tetragonal SrMgZnGe2 (I-4m2), Vac_Mg⁰, 25-atom simulation cell by r2SCAN+SOC => near-Fermi-level density of states (DOS, window half-width ≈ 0.4 eV) 0.224 states/eV per atom
monoclinic MgSbSe2I(100) slab (C2/m), 6.6 Å thick by HSEsol => electron affinity χ 4.51 eV
orthorhombic La4PdSn3 (Pmm2) by r2SCAN+SOC => near-Fermi-level density of states (DOS, window half-width ≈ 0.4 eV) 0.794 states/eV per atom
orthorhombic In3Te(001) slab (Pnma), 16.1 Å thick by LDA (remark: doubtful: it includes the strain energy of another functional's geometry) => γ_surf 0.36 J/m2
tetragonal NbCrN (P4/nmm), vanadium substitutional on Nb, with 12.5% vanadium by GGA-PBEsol => near-Fermi-level density of states (DOS, window half-width ≈ 0.4 eV) 0.414 states/eV per atom
hexagonal Na2CO3 by DD-r2SCANH => calculated bandgap energy 8.03 eV
orthorhombic Mg2Zn5O7 (Imm2) by HSE06 => calculated largest E_g near the Fermi energy 2.854 eV, calculated energy separation between the highest filled and lowest empty states 2.854 eV
orthorhombic In5PAs2Sb2(100) slab (Imm2), 6.6 Å thick by PET-OMat-S (machine-learned potential) => γ_surf 0.43 J/m2
alpha-Ta2C (P-3m1) by WC => near-Fermi-level density of states (DOS, window half-width ≈ 0.4 eV) 0.291 states/eV per atom
SmNi2Sb2 (P4/nmm) by HSE12s (remark: not the ground state) => net magnetization 1.30 Bohr magnetons per atom
monoclinic Pb3S2Br2(001) slab (C2/m), 7.6 Å thick by HSE06 => ⟨d_NN⟩ 2.823 Å, film thickness t from the outermost nuclear positions 5.507 Å, smallest interatomic separation 2.679 Å
tetragonal Hf2Sn (I4/mcm), Ge_Sn, 1 of 8 replaced by GGA-PBEsol => near-Fermi-level density of states (DOS, window half-width ≈ 0.4 eV) 0.454 states/eV per atom
tetragonal CdZn4S3Se2 (I-4m2) by GGA-PBEsol => m_e* 0.12 m0
W5Mo3 (Pmm2), neutral W vacancy (site 1 of 5), 32-atom cell by HSE06 => near-Fermi-level density of states (DOS, window half-width ≈ 0.4 eV) 0.392 states/eV per atom
orthorhombic MgLaNO (Pca2_1), Mg_La⁰, 32-atom simulation cell by r2SCANh => calculated largest E_g near the Fermi energy 2.130 eV, calculated energy separation between the highest filled and lowest empty states 0.000 eV, maximum site-projected spin moment 0.248 μB
BiVO4 (Pbcn), (010) surface, 5.9 Å film by HSE06 => ionization potential (IP) 8.40 eV